GGA-PBEsol predicts that C15 LaPt2 (space group Fd-3m) has a density of states within about 0.2 eV of the Fermi energy of 0.365 states/eV per atom, a polycrystalline shear modulus in the Voigt-Reuss-Hill approximation of 72.59 GPa, a VRH Young's modulus of 190.0 GPa, an elastic stiffness c11 of 240.2 GPa, an elastic stiffness c12 of 127.9 GPa and an elastic stiffness c44 of 86.22 GPa.

GGA-PBE gives δ-AuSn (space group P63/mmc) (+1.6% biaxial strain in the (11-20) plane, other dimensions held) a density of states within about 0.2 eV of the Fermi energy of 0.337 states/eV per atom, a mean magnitude of the group velocity on the Fermi surface of 11.39 10⁵ m/s and a mean in-plane stress σ∥ (positive = tensile) of 2.375 GPa.

r2SCAN meta-GGA predicts that hexagonal silicon carbide (SiC) (space group No. 187) has a density of states within about 0.2 eV of the Fermi energy of 0.262 states/eV per atom, a mean magnitude of the group velocity on the Fermi surface of 11.40 10⁵ m/s and a ΔE relative to the ZB phase of 1480 meV per atom.

AM05 predicts that L11 PtCu (space group R-3m) has a density of states within about 0.2 eV of the Fermi energy of 0.406 states/eV per atom, a mean magnitude of the group velocity on the Fermi surface of 7.658 10⁵ m/s, a polarization-averaged intraband plasma energy of 7.184 eV, an intraband plasma energy for polarisation parallel to the basal plane of 8.053 eV, a bare c-axis plasma frequency ωp,c of 5.013 eV and a mean ρ0 × λ over crystal directions of 7.963 10⁻¹⁶ Ω m².

GGA-PBE gives tetragonal Ga2AgTi (space group No. 119) a density of states within about 0.2 eV of the Fermi energy of 0.744 states/eV per atom and a mean magnitude of the group velocity on the Fermi surface of 3.983 10⁵ m/s.

r2SCAN meta-GGA predicts that cubic AgNi2Ge (space group No. 225) (in the unit cell of Ni2AgSn) has a density of states within about 0.2 eV of the Fermi energy of 0.662 states/eV per atom, a mean magnitude of the group velocity on the Fermi surface of 5.098 10⁵ m/s and a max. atomic spin moment ms of 0.000 Bohr magnetons.

r2SCAN+D3(BJ) predicts that alpha-calcium (under an applied pressure of 6 GPa) (remark: doubtful: the average over energy may be far from the value at the Fermi level itself, and can even change the other way) has a density of states within about 0.2 eV of the Fermi energy of 1.040 states/eV per atom.

GGA-PBEsol gives α-nickel monosulfide (space group No. 194) ([1-100] axis strained uniaxially by -0.8%) a density of states within about 0.2 eV of the Fermi energy of 0.620 states/eV per atom, a polarization-averaged intraband plasma energy of 4.685 eV, a mean ρ0 × λ over crystal directions of 10.21 10⁻¹⁶ Ω m², a strain energy of 0.192 meV per atom and a σ (uniaxial, tension positive) of -0.661 GPa.